First-principles data

- Ni3 Sn1 [P6<sub>3</sub>/mmc]: r2SCAN meta-GGA electron velocity at the Fermi level 3.93 10⁵ m/s
- La4 Pt3 [I-43d]: r2SCAN meta-GGA electron velocity at the Fermi level 1.94 10⁵ m/s
- Cd1 Pa1 Pt1 [P-62m]: r2SCAN meta-GGA electron velocity at the Fermi level 2.48 10⁵ m/s
- Ge3 Ru2 Y3 [Cmcm]: r2SCAN meta-GGA electron velocity at the Fermi level 3.02 10⁵ m/s
- Pd5 Th3 [P-62m]: r2SCAN meta-GGA electron velocity at the Fermi level 4.18 10⁵ m/s
- CsCl-type ScCd: r2SCAN meta-GGA electron velocity at the Fermi level 4.51 10⁵ m/s
- Ca2 Ge3 Y3 [P6<sub>3</sub>/mcm]: r2SCAN meta-GGA electron velocity at the Fermi level 3.12 10⁵ m/s
- Zr3Tl4 [P4/mbm]: r2SCAN meta-GGA electron velocity at the Fermi level 2.62 10⁵ m/s